Crystal; Space group; System; Functional; Remark; E_vac − E_CBM [eV]
ordered In0.5Ga0.5S; P21/m; (010) facet, 11.0 Å thick film; HSE06; -; 3.4
ordered InSe0.75S0.25; Pm; 2D sheet, 2L; HSE06+D3; doubtful; 4.2
UNI; P4/nmm; sheet, 2 layers; LDA+U; -; 4.0
Ca2SnSe4; Pbam; (010) surface, 5.8 Å film; PBEsol; -; 4.2